Compound & Case & Theory & Remark & Result \\
\hline
the gas-phase silylation AlH(CH3)2 + SiHCl3 → AlH(SiCl3)(CH3) + CH4 & - & ωB97X-D3(BJ) & - & activation entropy at 298 K and 1 bar (from separated reactants, singlet path) -161.2 J/(mol K); zero-point contribution to the activation enthalpy (from separated reactants, singlet path) 1.1 kJ/mol \\
gas-phase ligand-exchange reaction WCl6 + Al(CH3)3 → W(CH3)Cl5 + Al(CH3)2Cl & - & ωB97X-D3(BJ) & - & activation entropy at 298 K and 1 bar (from separated reactants, singlet path) -186.9 J/(mol K); zero-point contribution to the activation enthalpy (from separated reactants, singlet path) 10.1 kJ/mol \\
the gas-phase silylation CuCl + SiH4 → Cu(SiH3) + HCl & - & ωB97X-D3(BJ) & - & activation entropy at 298 K and 1 bar (from separated reactants, singlet path) -109.0 J/(mol K); zero-point contribution to the activation enthalpy (from separated reactants, singlet path) -5.2 kJ/mol \\
gas-phase abstraction Ru(EtCp)2 + OH → Ru(cyclo[C(CH2CH2)CHCHCHCH])(EtCp) + H2O & - & ωB97X-D3(BJ) & - & activation entropy at 298 K and 1 bar (from separated reactants, doublet path) -144.6 J/(mol K); zero-point contribution to the activation enthalpy (from separated reactants, doublet path) -4.1 kJ/mol \\
gas-phase reaction Si(CH3)3(OCH3) + Si(OH)(OSiH3)3 → Si(CH3)3(OSi(OSiH3)3) + CH3OH & second reactant: a molecular model of a lone silanol; surface modeled: silica & ωB97X-D3(BJ) & - & activation entropy at 298 K and 1 bar (from separated reactants, singlet path) -226.6 J/(mol K); zero-point contribution to the activation enthalpy (from separated reactants, singlet path) 6.3 kJ/mol \\
the gas-phase reaction Hf(CH3O)(MeCp)2(CH3) + cyclo[CH2SiH2CH2SiH2] → Hf(CH2SiH2CH2SiH2CH3)(CH3O)(MeCp)2 & second reactant: a molecular model of a carbosilane ring of two Si; surface modeled: a low-k organosilicate & ωB97X-D3(BJ) & another of the model's groups binds in the highest saddle, which may lie too low & activation entropy at 298 K and 1 bar (from separated reactants, singlet path) -228.1 J/(mol K); zero-point contribution to the activation enthalpy (from separated reactants, singlet path) 14.1 kJ/mol \\
gas-phase conversion of AlH(CH3)2 to Al(CH3O)(CH3)2 via protonolysis by CH3OH with release of H2 & - & ωB97X-D3(BJ) & - & activation entropy at 298 K and 1 bar (from separated reactants, singlet path) -162.8 J/(mol K); zero-point contribution to the activation enthalpy (from separated reactants, singlet path) -1.6 kJ/mol \\
formation of Nb((CH3)3CNH)(N(CH3)2)3(NH2) from Nb((CH3)3CN)(N(CH3)2)3 and NH3 in the gas phase & - & ωB97X-D3(BJ) & - & activation entropy at 298 K and 1 bar (from separated reactants, singlet path) -150.2 J/(mol K); zero-point contribution to the activation enthalpy (from separated reactants, singlet path) -4.4 kJ/mol \\